First-principles data

Crystal & Case & Theory & Shortest interfacial C–Rh bond, adsorbate C to surface Rh [Å] & max. C-C bond length (adsorbate) [Å] \\
\hline
chain-C6 adsorbed on Rh(211) & chain-C6: a chain of bare carbon atoms & rev-vdW-DF2 & 1.94 & 1.47 \\